DFT results

MACE-MPA-0 (machine-learned potential) predicts that RbAuS in P-6m2 (remark: without LO-TO splitting) has a top zone-centre optical mode of 94 cm-1.
HISS predicts that L12-ordered Pt₃Cu (remark: doubtful) has a near-Fermi-level density of states (DOS, window half-width ≈ 0.4 eV) of 0.499 states/eV per atom.
OFR2 gives ZnTlAs₃O₆ in R3 a hole conductivity effective mass (directional harmonic mean) of 1.159 mₑ.
GGA-PBEsol predicts that NbPd₂ in Immm (at 6 GPa) (remark: without LO-TO splitting) has a top zone-centre optical mode of 211 cm-1.
MS-PBEl gives Li₃AlGa₂O₆ in P3̄1m a V/N of 9.0 Å³ per atom.
PET-OMat-S (machine-learned potential) predicts that HfMnCoRh in F4̄3m has a Voigt–Reuss–Hill shear modulus of 65.22 GPa, a Hill Young's modulus EH of 170.8 GPa, a C11 of 209.2 GPa, a C12 of 119.8 GPa, a C44 of 84.05 GPa and a polycrystalline Poisson's ratio ν (Hill average) of 0.310.
rVV10 predicts that GaBr₂I in P1̄ (at 4 GPa) has a calculated direct band gap of 2.101 eV.
HSE06 hybrid DFT gives hcp ruthenium metal (-1% [11̄00] uniaxial strain) a softest optical mode frequency at q = 0 (negative if unstable) of 208.8 cm-1.
PET-OMAD-S (machine-learned potential) predicts that Ti3NbN4 in I4/mmm has an incompressibility of 273 GPa.
SevenNet-0 (machine-learned potential) predicts that CoZn2Al6 in P-62m (remark: doubtful: it relaxed to a cell whose proportions differ from the given one's by over 8%; without LO-TO splitting) has a top zone-centre optical mode of 261 cm-1.
HSE06 hybrid DFT gives palladium diphosphide (PdP₂) in C2/c a unit-cell parameter a of 6.873 Å, a b-axis lattice constant of 5.831 Å, a unit-cell parameter c of 5.859 Å, a crystallographic density Dx of 5.585 g/cm^3, an average distance from each atom to its closest neighbor of 2.247 Å and a cell angle beta (conventional cell) of 121.5 °. When it is measured, the density is 5.631 g/cm³ (NiP2 type, calculated from the unit cell).
r2SCAN meta-GGA predicts that CsAcSeTe in R3m has a static dielectric constant of 11.0.